First-principles data

Within r2SCAN meta-GGA, Ta₃SiN₄ (space group No. 221) is found to have a mean interband contribution to Im ε between 800 and 2500 nm of 25.2, an average C_abs/V of a small sphere in water (λ = 700–1350 nm) of 2.3 μm² per μm³ and an average C_abs/V of a small sphere in water (λ = 400–700 nm) of 15.2 μm² per μm³.
InSc₃O₂ (space group No. 59) was studied in r2SCAN meta-GGA, where its mean interband contribution to Im ε between 800 and 2500 nm equals 15.5, its average C_abs/V of a small sphere in water (λ = 700–1350 nm) equals 5.0 μm² per μm³ and its average C_abs/V of a small sphere in water (λ = 400–700 nm) equals 17.5 μm² per μm³.
AlMn₂ (space group No. 139) was studied in r2SCAN meta-GGA, where its mean interband contribution to Im ε between 800 and 2500 nm equals 28.8, its average C_abs/V of a small sphere in water (λ = 700–1350 nm) equals 4.7 μm² per μm³ and its average C_abs/V of a small sphere in water (λ = 400–700 nm) equals 14.4 μm² per μm³.
Lu₆SeS₄ (space group No. 12) was studied in r2SCAN meta-GGA, where its mean interband contribution to Im ε between 800 and 2500 nm equals 34.2, its average C_abs/V of a small sphere in water (λ = 700–1350 nm) equals 5.8 μm² per μm³ and its average C_abs/V of a small sphere in water (λ = 400–700 nm) equals 35.7 μm² per μm³.
MgIn (space group I41/a) was studied in r2SCAN meta-GGA, where its mean interband contribution to Im ε between 800 and 2500 nm equals 54.8, its average C_abs/V of a small sphere in water (λ = 700–1350 nm) equals 2.5 μm² per μm³ and its average C_abs/V of a small sphere in water (λ = 400–700 nm) equals 6.7 μm² per μm³.
Within r2SCAN meta-GGA, Na4Li8Sn3Sb (space group P63mc) is found to have a mean interband contribution to Im ε between 800 and 2500 nm of 8.1, an average C_abs/V of a small sphere in water (λ = 700–1350 nm) of 6.9 μm² per μm³ and an average C_abs/V of a small sphere in water (λ = 400–700 nm) of 11.2 μm² per μm³.
ε-Cu₁₅Si₄ was studied in r2SCAN meta-GGA, where its mean interband contribution to Im ε between 800 and 2500 nm equals 51.9, its average C_abs/V of a small sphere in water (λ = 700–1350 nm) equals 4.7 μm² per μm³ and its average C_abs/V of a small sphere in water (λ = 400–700 nm) equals 18.1 μm² per μm³.
Within r2SCAN meta-GGA, GaPdNa₆K₂ (space group No. 129) is found to have a mean interband contribution to Im ε between 800 and 2500 nm of 11.5, an average C_abs/V of a small sphere in water (λ = 700–1350 nm) of 6.0 μm² per μm³ and an average C_abs/V of a small sphere in water (λ = 400–700 nm) of 115.1 μm² per μm³.
Within r2SCAN meta-GGA, RhOs₄NbSc₄ (space group No. 83) is found to have a mean interband contribution to Im ε between 800 and 2500 nm of 12.1, an average C_abs/V of a small sphere in water (λ = 700–1350 nm) of 7.1 μm² per μm³ and an average C_abs/V of a small sphere in water (λ = 400–700 nm) of 9.5 μm² per μm³.
Within r2SCAN meta-GGA, Al₅Pt₃Y₂ (space group No. 36) is found to have a mean interband contribution to Im ε between 800 and 2500 nm of 41.0, an average C_abs/V of a small sphere in water (λ = 700–1350 nm) of 5.6 μm² per μm³ and an average C_abs/V of a small sphere in water (λ = 400–700 nm) of 19.5 μm² per μm³.
Within r2SCAN meta-GGA, PdLi₃ (space group No. 225) is found to have a mean interband contribution to Im ε between 800 and 2500 nm of 22.8, an average C_abs/V of a small sphere in water (λ = 700–1350 nm) of 4.9 μm² per μm³ and an average C_abs/V of a small sphere in water (λ = 400–700 nm) of 31.6 μm² per μm³.
Within r2SCAN meta-GGA, GaIn₈Ag₃ (space group No. 139) is found to have a mean interband contribution to Im ε between 800 and 2500 nm of 50.7, an average C_abs/V of a small sphere in water (λ = 700–1350 nm) of 2.4 μm² per μm³ and an average C_abs/V of a small sphere in water (λ = 400–700 nm) of 7.8 μm² per μm³.